compound	system	theory	remark	d_min(Ir_ads-Ir_surf) [Å]	minimum adsorbate–surface N–Ir distance [Å]	minimum adsorbate–surface C–Ir distance [Å]	iridium–nitrogen bond length in the adsorbate [Å]	maximum C–N bond distance in the adsorbate [Å]	C–C bond distance in the adsorbate [Å]
Ir(Me-amd)(CO)2 adsorbed on Ir(111) precovered with 5.6 NH per nm²	1.61 nm² cell, Me-amd: N,N'-dimethylacetamidinate	rev-vdW-DF2	the layer has a lower arrangement that the search missed; the search may have missed a lower arrangement of the layer	2.81	2.12	2.14	2.09	1.51	1.52